Crystal  Space group  System  Functional  Remark  Result
Ta3WB4  P-1, #2  -  PBEsol  -  heat of formation -0.77 eV/atom
PbH4O2Br2  C2/m  -  LDA  doubtful: it includes the strain energy of another functional's geometry  heat of formation -1.17 eV/atom
Ag3AsS3Te  R3m  -  r2SCAN  -  hole effective mass mh* harmonically averaged over directions 0.945 m₀
Cr4RuIr4  Imm2  -  MACE-MPA-0 (machine-learned potential)  -  minimum optical phonon frequency ω_min at the Γ point (imaginary modes negative) 85.89 cm-1
BAsH5Br  Cmc21, #36  -  r²SCAN+rVV10  -  electron band mass 0.89 m₀
NaAc2OsSe6  Fm-3m, #225  -  PBEsol  -  density of states N(E) averaged over approximately EF ± 0.2 eV 0.940 states/eV per atom
Cs2Hg2Br2I3Cl  Pm  -  RS-DDH  -  calculated band gap Eg 4.05 eV
Cu4Zn5  I4/mmm  -1% biaxial strain in the (001) plane  PET-MAD-S 1.6 (machine-learned potential)  doubtful: it relaxed to a cell whose proportions differ from the given one's by over 8%  average volume per atom 12.5 Å³/atom
NbIrCo2  Amm2, #38  -  r2SCAN  -  average volume per atom 12.9 Å³/atom
Ti2Co2SiGe  Pm, #6  Pm atomic arrangement with 58% mixed pairs  BEEF-vdW  doubtful: it includes the strain energy of another functional's geometry  ΔE relative to the Pmc21 ordered structure (25% unlike pairs) 0.230 meV/atom
Fe4SnC2Se  P-6m2, #187  -  r2SCAN  -  calculated band gap Eg 0.00 eV
C14H8Se2  P21/c, #14  biaxially strained by -1% in the (100) plane  GW (G₀W₀@r²SCAN)  -  calculated Eg^dir 4.102 eV
MgPb2ZnTe4  P3m1, #156  lattice parameters set to MgHg2ZnTe4 values  LDA  -  density of states N(E) averaged over approximately EF ± 0.2 eV 0.066 states/eV per atom
Li2TlAsS4  I-42m  +1.5% biaxial strain in the (100) plane  PET-OMat-S (machine-learned potential)  -  strain energy Es 1.172 meV/atom; mean biaxial stress (tension positive) 0.519 GPa
TiCu4Cd  F-43m, #216  lattice parameters set to ZrCu4Cd values  HSE06  -  isotropic Poisson ratio (VRH) 0.299; longitudinal sound speed in the polycrystalline material 4.433 km/s; polycrystalline transverse sound velocity 2.373 km/s; Debye temperature derived from elastic moduli 322.7 K
Pd4Ni3Ga  I4/mmm, #139  -  MACE-MPA-0 (machine-learned potential)  -  B0 166 GPa
ZnMoF6  I4/mmm, #139  -  r2SCAN  -  average volume per atom 15.6 Å³/atom
Ag2SiSe3  Cc, #9  -  r2SCAN  doubtful  hole effective mass mh* harmonically averaged over directions 1.174 m₀
BaFe2Si  P63/mmc, #194  -  LDA  doubtful: it includes the strain energy of another functional's geometry  heat of formation -0.21 eV/atom
SrFe2O6  P63/mcm, #193  lattice parameters set to SrRu2O6 values  HSE06  -  net magnetic moment μ 0.67 Bohr magnetons per atom
MnPt2Ni4  C2/m  -  PET-OMat-S (machine-learned potential)  -  B0 201 GPa
cyclohexasulfur (S)  -  biaxially strained by +1.5% in the (0001) plane  rev-vdW-DF2  -  electron band mass 0.78 m₀
Al4ZrTi2O12  R-3  +3% uniaxial strain along [11-20]  PBEsol  -  electron band mass 2.42 m₀
Cd3BeS2Te2  Pm  -  MACE-MPA-0 (machine-learned potential)  without LO-TO splitting  ω_max(Γ) 419 cm-1
ordered Sc0.625Ga0.375N  C222, #21  -  PBEsol  -  average volume per atom 10.6 Å³/atom
MgPt4PdSb  P4/mmm  -1.5% biaxial strain in the (001) plane  MACE-MPA-0 (machine-learned potential)  -  strain energy Es 4.715 meV/atom; mean biaxial stress (tension positive) -3.043 GPa
YFeIn  C2/m, #12  -  r2SCAN  -  density of states N(E) averaged over approximately EF ± 0.2 eV 0.667 states/eV per atom; spin polarisation in the vicinity of the Fermi level -20.71 %; largest on-site spin moment 2.439 μ_B
K2LiRhF6  Fm-3m, #225  -  AM05  doubtful: it includes the strain energy of another functional's geometry  heat of formation -2.57 eV/atom
MnCo4Al2Cd  Pmmm, #47  lattice parameters set to MnCo4Al2In values  PBEsol+DMFT  -  largest persistent d-electron local moment in the paramagnet 3.235 μ_B; instantaneous d-shell moment (maximum over sites) 3.462 μ_B
Cd2ZnSSe2  Cmc21, #36  +1.2% axial strain in the [100] direction  PET-OMat-S (machine-learned potential)  -  average volume per atom 26.4 Å³/atom
BaPb2Sc4O9  R-3m  -  HSE06  -  calculated band gap Eg 3.33 eV
Nb7Cu  I4/mmm, #139  -  LDA  -  density of states N(E) averaged over approximately EF ± 0.2 eV 1.062 states/eV per atom